Task: estimate the HSE06 result for KGdTe2 [#166] (-0.8% uniaxial strain along [0001]).
Answer: maximum atom-resolved spin moment 7.069 μ_B, ΔE vs. the undeformed cell 0.268 meV/atom and σ_uniaxial (tensile > 0) -0.294 GPa

Task: estimate the PBEsol+SOC result for InGaAlVAs4 [#6] (+2.4% uniaxial strain along [100]).
Answer: maximum atom-resolved spin moment 1.881 μ_B and largest orbital moment magnitude on any atom 0.038 μ_B

Task: estimate the TM result for Ba2IrPdO6 [Fm-3m] (remark: not the ground state; doubtful: a missing or small moment may come from starting with too little spin, or none).
Answer: maximum atom-resolved spin moment 0.000 μ_B

Q: What does HSE12 give for FeTaTe3 [#11]?
A: The maximum atom-resolved spin moment is 3.101 μ_B.

Q: What does r²SCAN give for FeTe (iron(II) telluride) [#194]?
A: The maximum atom-resolved spin moment is 2.888 μ_B.
Measurements on FeTe (P4/nmm) find an ordered moment of 2 μB (for Fe, approximate, slightly off-stoichiometric).

Q: What does PBEsol+SOC give for AgMn2GaTe4 [#121]?
A: The maximum atom-resolved spin moment is 4.139 μ_B and the largest orbital moment magnitude on any atom is 0.031 μ_B.

Q: What does LDA+U give for Ce2O2Te [P-3m1]?
A: The maximum atom-resolved spin moment is 0.905 μ_B.

Task: estimate the vdW-DF result for Ni4SnSiO8 [#216] (at 4 GPa).
Answer: maximum atom-resolved spin moment 1.566 μ_B